Calculated properties

gaseous GeH2(NMe3) (name: dihydrido(trimethylamine)germanium) was studied in G0W0@ωB97X-D3(BJ)//ωB97X-D3(BJ) (remark: not checked against measurements), where its binding energy of occupied level 10 (counted from the highest, with levels of like energy grouped) equals 20.8 eV, its binding energy of occupied level 11 (counted from the highest, with levels of like energy grouped) equals 23.8 eV and its binding energy of occupied level 12 (counted from the highest, with levels of like energy grouped) equals 29.8 eV.

Within transition-state theory on RPBE//r2SCAN+rVV10, the ligand transfer O* + SiF4 → O-SiF3* + F*, which hands F to a top Zn atom (originally bonded to 3 O) on ZnO(101̄0) (wurtzite, P6_3mc, bare surface) (1.34 nm² surface cell) (remark: not checked against measurements; a higher saddle may lie on the way; the saddle covers only a later part of the step) is found to have a log10 of the rate constant of crossing the barrier in s⁻¹ (from the adsorbed state, 150 °C) of 8.8, a log10 of the rate constant of crossing the barrier in s⁻¹ (from the adsorbed state, 250 °C) of 9.6 and a log10 of the rate constant of crossing the barrier in s⁻¹ (from the adsorbed state, 350 °C) of 10.2.

Mo migration by the interstitial mechanism in Si2N2O (Cmc21) (path: the lowest for long-range travel along one line, charge +2) was studied in r²SCAN (remark: a rival form or path lies close; the supercell may bias an open shell's anisotropy; a doubtful electronic state; not checked against measurements), where its migration barrier at a hydrostatic volume change of -1.5% equals 0.467 eV, its migration barrier at a hydrostatic volume change of +1.5% equals 0.480 eV, its migration barrier at -2% biaxial strain in the (001) plane equals 0.483 eV, its migration barrier at +2% biaxial strain in the (001) plane equals 0.443 eV, its migration barrier at -1% strain under uniaxial stress along [100] equals 0.488 eV and its migration barrier at +1% strain under uniaxial stress along [100] equals 0.459 eV.

Within PBEsol ΔSCF on r2SCAN+rVV10 geometries, a surface Ta atom (bonded to 5 N, and to C of the adsorbate; 0.4 Å below the adsorbate-free surface's top heavy atom; one of 2 alike) beside reacted CF3 (split into CF2 (on Ta) and F (on Ta)) on distorted cubic TaN(100) without adsorbates (coverage 0.65 × 10¹⁴ cm⁻²) (remark: its lab check passed, but had no case like this; the thin slab distorts; the surface is metastable, as it has a lower form; the slab is probably too thin, so it may be 0.4 eV off; its calibration, in a metal, may not carry over; other products may be lower) is found to have a core-level Ta 4f7/2 binding energy (from the Fermi level, calibrated to one measured line) of 23.35 eV.

Within r2SCAN+rVV10 with HSE06 band edges, Mo-site Pb (Pb_{Mo}) in rhombohedral MoS₂ (under the most favourable growth conditions for the dopant, Δμ_Pb = -1.34 eV and Δμ_Mo = -2.97 eV relative to the elemental phases) (remark: the defect may not keep this charge in a larger cell; not checked against measurements) is found to have a formation energy with Fermi level at valence band top (charge +1) of 5.58 eV.

Within r²SCAN, C on O's site next to Sn on Hf's site in monoclinic HfO2 (P21/c) (on the O site with 4 Hf neighbours at a mean 2.20 Å, net spin 2 μB at charge 0 and 1 μB at charge -1, in a metastable form at charge 0) (remark: one charge is never the lowest (negative U); the host also self-traps holes; from an extrapolated curve; such barriers missed their lab check, and real ones can be far lower) is found to have a classical capture barrier from the configuration-coordinate curves (hole capture at charge -1) of 0.30 eV.

Within r2SCAN ΔSCF on HSE06 geometries, an N atom (bonded to 2 Si at 1.72 Å and 1 Ga at 1.90 Å; 2.8 Å from the defect's centre; 1.2 Å into the amorphous Si3N4 from the interface at the Ga face (0001) of GaN) at an N dangling bond (backed by two Si and one Ga) (charge 0; spin moment 1 μB; 1.3 Å into the amorphous Si3N4 from the interface at the Ga face (0001) of GaN) in a stack of Si₃N₄ on polar-face GaN (remark: atoms' shifts narrowly missed their lab check; one small model of the interface; the mean of any spin-split line; the carrier is trapped on other atoms nearby) is found to have a core-level N 1s binding-energy shift (relative to the same atom without the defect) of -0.04 eV.

Within r²SCAN, a Ga atom (bonded to 4 O; to 5 O without the defect; 3.45 Å from the defect) at interstitial H (charge -1; as a hydroxyl; nearest metals Ga at 2.4 Å, Ga at 2.5 Å, Ga at 2.8 Å, Ga at 3.0 Å and Ga at 3.0 Å) in a-Ga₂O₃ (remark: such values missed their lab check; a learned potential made the glass; metals trap two of the electrons; includes a lasting rearrangement of the glass) is found to have a quadrupole coupling C_Q of ⁷¹Ga of 21.8 MHz and a field-gradient asymmetry η of 0.34.

gaseous WCl5(NEt2) (name: pentachloro(diethylamido)tungsten) was studied in ωB97M-V//ωB97X-D3(BJ) (remark: the ion is at best metastable), where its change in the cation's energy on relaxing from the neutral's geometry equals -0.91 eV.

Within rev-vdW-DF2, SiH3Cl adsorbed on Co/Si-terminated CoSi(100) precovered with 4.3 PF3 per nm² (1.17 nm² cell) (remark: it may split as it lands) is found to have a net Bader charge on the adsorbate of 0.02 e, a work function change on adsorption of 0.17 eV and a highest harmonic wavenumber of the adsorbate of 2161 cm-1.

Within PBEsol on HSE06 geometries, Sn-site Ir (Ir_{Sn}) in rutile SnO₂ (q = +1, S = 1, near-D2h (mmm) point group) is found to have a net spin on all the Ir atoms of 1.04 electrons, a net spin on all the O atoms of 0.95 electrons and a net spin on all the Sn atoms of 0.01 electrons.

AlN:Ca,O (rock salt, Ca cation fraction 2.08%, O anion fraction 2.08%) (stress-free, Al₄₇CaN₄₇O SQS supercell, one configuration) was studied in PBEsol (remark: not checked against measurements), where its lattice constant a equals 4.064 Å.

the dissociation of Mo(NH₃)(PF₃)* into Mo(NH₃)* and PF₃* on Mo/N-terminated β-Mo₂N(001) was studied in harmonic transition-state theory on optB88-vdW//rev-vdW-DF2 (remark: the same calculation in rev-vdW-DF2 missed its lab check on barriers; only an estimate, as no saddle converged), where its log10 of the forward rate constant in s⁻¹ (200 °C) equals 12.7, its log10 of the forward rate constant in s⁻¹ (300 °C) equals 12.6, its log10 of the forward rate constant in s⁻¹ (400 °C) equals 12.6 and its log10 of the backward rate constant in s⁻¹ (300 °C, per site at unit coverages) equals 10.4.

Within HSE06 on r2SCAN geometries, an H atom (of a hydroxyl; nearest O at 0.983 and 1.65 Å; its O has Zn at 2.05 Å (which has 4 O), In at 2.13 Å (6 O), In at 2.26 Å (5 O)) at interstitial H (charge -1; as a hydroxyl; nearest metals In at 2.4 Å, In at 2.5 Å, Zn at 2.6 Å, In at 2.7 Å and In at 2.8 Å) in amorphous In-Zn oxide (In:Zn = 2:1) (remark: such values missed their lab check, which had only other elements; a learned potential made the glass; it may ionize in a larger cell; metals trap two of the electrons, and in HSE06 such forms are almost never as stable as charge +1; includes a lasting rearrangement of the glass) is found to have a quadrupole coupling C_Q of ²H of 0.226 MHz and a field-gradient asymmetry η of 0.10.

An O atom (neighbours Ga at 1.85 Å (which has 4 O), Zn at 1.91 Å (5 O), Zn at 1.96 Å (4 O); 2.95 Å from the defect) at interstitial H (charge -1; as H on metal; nearest metals Ga at 1.7 Å, Zn at 1.8 Å, Ga at 2.2 Å, Zn at 3.0 Å and Ga at 3.1 Å) in amorphous gallium zinc oxide with an atomic Ga:Zn ratio of 2:1 was studied in HSE06 on r2SCAN geometries (remark: such values missed their lab check; a learned potential made the glass; usually not the lowest form at this charge), where its quadrupole coupling C_Q of ¹⁷O equals 4.62 MHz and its field-gradient asymmetry η equals 0.64.

Within PBE0-D3(BJ)/SMD//B3LYP-D4 with no outer waters, the aqueous conversion of [WCl2(OH)2(H2O)2] (octahedral, triplet) to [WOCl2(H2O)3] (octahedral, singlet) (any H2O consumed or released counted as liquid water) (remark: not checked against measurements) is found to have a standard Gibbs energy change at 25 °C of 37.5 kJ/mol.

Within r²SCAN, Ru at the Σ3 (111)[11̄0] symmetric tilt grain boundary of bcc W (replacing the least crowded tungsten atom, one solute atom for every 0.70 nm²) (remark: this method missed its lab check) is found to have a segregation energy from a substitutional site in bulk W (negative if bound) of -1.00 eV.

Σ3 (111)[11̄0] symmetric tilt grain boundary of CsCl-structured RuAl with substitutional Mg on Ru sites (areal solute density 3.24 atoms/nm²) was studied in r²SCAN, where its shortest Mg-Al distance equals 2.66 Å, its shortest Mg-Ru distance equals 2.83 Å, its Bader charge of the Mg solute equals 1.59 e and its expansion normal to the boundary, relative to the clean one equals 0.11 Å.

O-site P (P_{O}) in ZrHfO₄ (P1̄) (chemically ordered alloy, 2i lattice site, neighbour shell of 1 Hf, 2 Zr and 1 O with mean radius 2.20 Å) was studied in HSE06, where its distance from the P atom to its nearest neighbour, O (charge +7) equals 1.52 Å and its displacement of the P atom from the lattice site (charge +7) equals 2.15 Å.

a silicon vacancy close to the Si(001)/Si₃N₄ interface (3.8 Å into the Si from interface 1, Si coordination 4) was studied in r²SCAN (remark: one site in one model; the defect moves or rebonds away from this site; includes a wider rearrangement of the stack; the carrier is trapped on other atoms nearby; its rebonding leaves an atom further out short of a bond; not converged with the cell's size; the same calculation in HSE06 missed its lab check), where its transition level above valence band of Si (0/-1) equals 0.37 eV.

Within DD-r2SCAN, a P-on-In antisite (P_{In}) in zinc blende InP (F4̄3m) (net spin moment: 0 μB for charge +2, 1 μB for charge +1) is found to have a mass-weighted displacement ΔQ between the charge states (+2/+1) of 3.87 amu^½ Å and a largest displacement of an atom between the charge states (+2/+1) of 0.31 Å.

Within HSE06 on r2SCAN geometries, an O atom (bonded to 2 In and 2 Ga; 2.51 Å from the defect) at interstitial H (charge +1; as a hydroxyl; nearest metals Ga at 2.4 Å, Ga at 2.4 Å, Ga at 2.4 Å, In at 2.8 Å and In at 2.9 Å) in amorphous indium gallium oxide with an atomic In:Ga ratio of 2:1 (remark: such values missed their lab check; a learned potential made the glass) is found to have a quadrupole coupling C_Q of ¹⁷O of -1.99 MHz.

The etch step *InF3 + HF(g) → *InF3-F + H (on 1 O) (HF splitting its H-F bond) on fluorinated Ia-3 In₂O₃(111) carrying 10.1 F per square nanometre (at a site with one In that starts bonded to O at 2.09, O at 2.17, O at 2.29, F at 2.11, F at 2.16 and F at 2.24 Å, 1.78 nm² cell) was studied in r2SCAN+rVV10 (remark: not checked against measurements; a barrierless path may exist; a higher saddle may lie on the way; a lower path may exist; a surface atom is also pulled from its site; the surface has many forms, and lower ones may exist), where its activation barrier (from the adsorbed state) equals 1.30 eV, its transition-state energy (relative to the separated reactants) equals 0.31 eV and its reverse barrier equals 0.63 eV.

The reaction Ge-O + CH3OH → Ge-OCH3 + H-O of one molecule with one Ge-O bond in GeO₂ (amorphous) (pre-reaction complex at a representative 1.76 Å Ge–O bond, attacked Ge coordinated by 4 O, leaving O by 2 Ge at 116° to that bond) was studied in r2SCAN+rVV10 (remark: a learned potential made the glass), where its Bader charge of the attacked Ge equals 2.52 e, its Bader charge of the leaving O equals -1.22 e, its Bader charge of the molecule's O equals -1.22 e and its Bader charge of the transferred H equals 0.65 e.

Within r²SCAN, Zr on Si's site in Ni3Si (Pm-3m) (rich limits set by the pure elements or spontaneous vacancies, ignoring other compounds) (remark: not checked against measurements) is found to have a solution energy (Ni-rich, Zr from bulk Zr) of -0.86 eV and a solution energy (Si-rich, Zr from bulk Zr) of 0.88 eV.

An O atom (bonded to 2 In and 2 Zn; 2.79 Å from the defect) at an O vacancy with two H 4.3 Å away (charge 0; as two H on metals; the missing O was bonded to 4 In; the metals nearest to the vacant site are In at 2.2 Å, In at 2.7 Å, In at 2.7 Å, In at 2.9 Å and Zn at 3.0 Å) in amorphous In-Zn oxide (In:Zn = 1:2) was studied in r²SCAN (remark: such values missed their lab check; a learned potential made the glass; includes a lasting rearrangement of the glass), where its quadrupole coupling C_Q of ¹⁷O equals -1.68 MHz and its field-gradient asymmetry η equals 0.45.

SiHCl₃* dissociation to SiHCl₂* + Cl* on the (111) face of Si-terminated CoSi₂ carrying 6.3 CH₂CHCH₂ per nm² (surface cell area 1.12 nm²) was studied in rev-vdW-DF2 (remark: this method missed its lab check on clean surfaces' barriers; the surface itself rearranges; the search may have missed a lower arrangement of the layer; the barrier may be too low, as DFT didn't follow the whole path), where its activation barrier from the adsorbed reactant equals 3.49 eV and its energy of the transition state relative to the gas-phase reactant equals 3.06 eV.

Within HSE06 on r2SCAN geometries, a Ga atom (bonded to 4 O; 2.96 Å from the defect) at an O vacancy with one H 2.8 Å away (charge -1; as H on metal; the missing O was bonded to 4 In; the metals nearest to the vacant site are In at 1.7 Å, In at 2.0 Å, In at 2.2 Å, In at 2.4 Å and Ga at 3.4 Å) in amorphous In-Ga-Zn oxide (In:Ga:Zn = 3:2:1) (remark: such values missed their lab check; a learned potential made the glass; it may ionize in a larger cell; metals trap two of the electrons, and in HSE06 such forms are almost never as stable as charge +1) is found to have a quadrupole coupling C_Q of ⁷¹Ga of 17.5 MHz.

Within PBEsol, the band of the Hf-N stretch of N bonded to two C and Hf (mixed with the rock of CH3 bonded to N; 2 modes per cell) at the reacting site after the step N-H* + Hf(NMe2)4 → N-Hf(NMe2)3* + HNMe2 on AlN(101̄0) surface with each top-layer Al capped by one NH₂ and each top-layer N by one H (cell area 0.9 nm²) (remark: not checked against measurements; the product may have lower forms; rough, from few k-points) is found to have an infrared intensity (per cell, summed over both in-plane directions) of 300 km/mol.

a pair of identically oriented GaSe monolayers stacked as AbbA BccB (under -4% biaxial strain, stacking listed bottom to top, anions in uppercase) was studied in optB86b-vdW (remark: not checked against measurements), where its calculated band gap equals 2.1 eV.

The H-S pair (Hᵢ–S_{N}) in cubic BN (F4̄3m) (charge +1, spin 1/2, about Cs symmetry, nucleus: B with 1 H at 1.34 Å, 2 N at 1.46 Å and 1 S at 1.72 Å, with the most spin) was studied in HSE06 (remark: this charge is never the stable one; in a test radical the isotropic part was over 25% off the all-electron value), where its principal ¹¹B hyperfine value (smallest in size) equals 7.54 MHz, its principal ¹¹B hyperfine value (middle in size) equals 10.5 MHz, its principal ¹¹B hyperfine value (largest in size) equals 142 MHz and its core-polarization part of the isotropic ¹¹B hyperfine coupling equals -66.9 MHz.

Within RPBE at r2SCAN's lattice, the N-Al pair (N_{O}–Al_{Zr}) in monoclinic ZrO₂ (P2₁/c) (charge +2, at a 3-fold site of O, C1 symmetry, local vibrational mode: the only one) (remark: its lab check passed, but had no case like this) is found to have a harmonic wavenumber of 956 cm-1.